DFT results

## manganese titanium sulfide Mn2Ti3S8 [#12]
DFT-r2SCAN results
elastic stiffness C11: 92.8 GPa
elastic stiffness C12: 34.9 GPa
elastic stiffness C13: 38.3 GPa
elastic stiffness C22: 137 GPa
elastic stiffness C23: 47.6 GPa
elastic stiffness C33: 129 GPa

## C8H4Br2O2 [#15]
r²SCAN+rVV10 results
elastic stiffness C46: -0.8 GPa

## Ba2ZnSi2 [C2/m]
DFT-r2SCAN results
elastic stiffness C44: 33.0 GPa
elastic stiffness C55: 25.8 GPa
elastic stiffness C66: 22.1 GPa
elastic stiffness C15: -2.0 GPa
elastic stiffness C25: 3.0 GPa
elastic stiffness C35: -10.9 GPa

## yttrium gallium germanide Y3Ga3Ge [#44]
DFT-r2SCAN results
elastic stiffness C44: 47.8 GPa
elastic stiffness C55: 51.7 GPa
elastic stiffness C66: 72.0 GPa

## Sr-Ag-Au compound Sr3AgAu3 [#12]
DFT-r2SCAN results
elastic stiffness C44: 22.4 GPa
elastic stiffness C55: 22.4 GPa
elastic stiffness C66: 21.4 GPa
elastic stiffness C15: 0.8 GPa
elastic stiffness C25: 6.6 GPa
elastic stiffness C35: 2.0 GPa

## Ta2Rh2GaSb [I-42d]
DFT-r2SCAN results
elastic stiffness C11: 268 GPa
elastic stiffness C12: 145 GPa
elastic stiffness C13: 145 GPa
elastic stiffness C33: 264 GPa
elastic stiffness C44: 87.3 GPa
elastic stiffness C66: 88.8 GPa

## titanium gallium phosphide Ti4GaP [#124]
DFT-r2SCAN results
elastic stiffness C11: 243 GPa
elastic stiffness C12: 97.7 GPa
elastic stiffness C13: 84.0 GPa
elastic stiffness C33: 266 GPa
elastic stiffness C44: 123 GPa
elastic stiffness C66: 96.7 GPa

## manganese iron silicide MnFeSi2 [#123]
DFT-r2SCAN results
elastic stiffness C11: 401 GPa
elastic stiffness C12: 191 GPa
elastic stiffness C13: 162 GPa
elastic stiffness C33: 426 GPa
elastic stiffness C44: 119 GPa
elastic stiffness C66: 116 GPa